the 180° domain wall on (10-10) in wurtzite Zn0.583Mg0.417O, the zigzag inversion boundary IDB*, one random arrangement of 216 sites
functional: LDA on r2SCAN+rVV10 geometries
remark: not checked against measurements
wall energy: 172 mJ/m²
mean barrier for the wall to move one step, held flat: 221 mJ/m²